Computed values

Compound  Case  Functional  Remark  Result
S in place of Si at the interface of CoSi2(111) on Si(111), type B  1.95×10¹⁴ per cm²  DFT-HSE06  the contact is strongly strained; a lone dopant may differ; an idealized interface; the same calculation in r2SCAN failed its lab check  energy on the substitutional site in the interior of Si relative to the main interface site 1.68 eV; E_rel (substitutional, Si atomic layer 3, main interface site = 0) 1.93 eV; dopant energy on the Si lattice site in the second Si atomic layer from the interface, relative to the primary interface site 0.00 eV; dopant energy on the Si sublattice deep inside CoSi2, relative to the primary interface site 1.57 eV
interstitial Cu at the Si0.75Ge0.25/Si(110) interface  1.19×10¹⁴ per cm²  DFT-r2SCAN  the alloy is an ordered stand-in  ΔE (interstitial in Si bulk minus main interface site) 0.02 eV; interfacial interstitial energy relative to the main interface site 0.00 eV; energy of the interstitial configuration in the interior of the Si0.75Ge0.25 layer, measured from the primary interface site 0.08 eV
substitutional Sb on the Si site at the PdSi(001)/Si(111) interface  1.3×10¹⁴ per cm²  DFT-r2SCAN  an idealized interface; this method failed its lab check  dopant energy on the Si sublattice deep inside PdSi, relative to the primary interface site 0.81 eV
Mg dopant on the interfacial In site of the TiN(001)/InP(001) contact  1.43×10¹⁴ per cm²  DFT-HSE06  a nearly equal site gives another shift; a lone dopant may differ; an idealized interface; the same calculation in r2SCAN failed its lab check on Si and Ge  dopant energy on the In sublattice deep inside InP, relative to the primary interface site 0.81 eV; energy with respect to the main interfacial site when substituting for indium in the fourth atomic layer of InP 0.14 eV; solute energy relative to the main interface site (substituted for In, second atomic layer on the InP side) 0.00 eV
substitutional In on the Si site at the TiSi(101)/Si(001) interface  1.69×10¹⁴ per cm²  DFT-r2SCAN  an idealized interface; this method failed its lab check  dopant energy on the Si sublattice deep inside TiSi, relative to the primary interface site 1.69 eV
interstitially incorporated Cu at the TiSi2(111)/Si(001) interface, TiSi2 in the C54 phase  1.12×10¹⁴ per cm²  DFT-HSE06  another sort of site lies lower; an idealized interface; the same calculation in r2SCAN failed its lab check  ΔE (interstitial in Si bulk minus main interface site) 1.67 eV; interfacial interstitial energy relative to the main interface site 0.00 eV; ΔE(X_Ti, layer 2 of C54-TiSi2), referenced to the main interface site -0.68 eV; interstitial impurity energy in bulk C54-TiSi2 relative to the main interface site 1.96 eV
As in place of Ge at the interface of NiGe(010) on Ge(001)  1.55×10¹⁴ per cm²  DFT-HSE06  an idealized interface; the same calculation in r2SCAN failed its lab check  energy on the substitutional site in the interior of Ge relative to the main interface site 0.88 eV; E_rel (substitutional, Ge atomic layer 3, main interface site = 0) 0.24 eV; energy with respect to the main interfacial site when replacing germanium in the first atomic layer of NiGe 0.00 eV; solute energy relative to the main interface site (substituted for Ge, second atomic layer on the NiGe side) 0.10 eV; dopant energy on the Ge sublattice deep inside NiGe, relative to the primary interface site 0.28 eV
As in place of N at the interface of AlN on GaN(0001)  2.85×10¹⁴ per cm²  DFT-HSE06  -  dopant energy on the N sublattice deep inside GaN, relative to the primary interface site 0.00 eV; energy with respect to the main interfacial site when substituting for nitrogen in the fourth atomic layer of GaN 0.00 eV; solute energy relative to the main interface site (substituted for N, second atomic layer on the GaN side) 0.00 eV; dopant energy on the N sublattice deep inside AlN, relative to the primary interface site 1.44 eV